Calculated properties

formula  space group  system  functional  volume [Å3/atom]
SrCa3Ti3VN8  P21/m  -  DFT (r2SCAN)  14
La2ZnNiS5  Pbcm  -  r2SCAN+rVV10  22
CdGa2O2  P21/c  -  DFT (r2SCAN)  16
AuSiTe  Pbcn  non-spin-polarized  r2SCAN+rVV10  25